DFT results

With r2SCAN+rVV10, we obtain for Na4BaBi2 (space group R-3m, #166) a net magnetization of 0.00 μB per atom.
With r2SCAN+U, we obtain for MnZrCl6 (space group R-3, #148) a ρ of 3.00 g cm⁻³ and a decomposition energy (negative if stable) of 26 meV per atom.
With DFT (r2SCAN), we obtain for Y4MgH6 (space group I4/mmm, #139) a formation enthalpy of -0.67 eV atom⁻¹.
With DFT-PBE, we obtain for Lu3BiN (space group Pm-3m, #221) a formation enthalpy of -0.79 eV atom⁻¹.
Calculations on Heusler ScPt2In with DFT (r2SCAN) yield a ρ of 13.01 g cm⁻³, an E_coh of 5.46 eV atom⁻¹ and a N(E_F) of 0.43 per eV per atom.
Calculations on Hf5Zn3 (space group P63/mcm) with DFT (r2SCAN) yield a formation enthalpy of -0.11 eV atom⁻¹.
Calculations on CeTl (space group Cmcm) with DFT (r2SCAN) yield a net magnetization of 0.62 μB per atom.
With DFT-PBE, we obtain for ScMgAg (space group P-62m) a ρ of 4.65 g cm⁻³, an E_coh of 2.92 eV atom⁻¹ and a N(E_F) of 0.95 per eV per atom.
Calculations on Ca2Mn2AsCl5 (space group P-3m1) with r2SCAN+U+rVV10 yield a cell volume per atom of 25.0 A^3/atom.
With DFT (r2SCAN), we obtain for EuRe4B4 (space group P42212, #94) a net magnetization of 0.73 μB per atom.
Calculations on Ba4Bi3F17 (space group R-3, #148) with PBE0 yield a cell volume per atom of 15.8 A^3/atom.
With DFT-PBE, we obtain for Dy2Ni3B6 (space group Cmmm, #65) a cell volume per atom of 10.6 A^3/atom.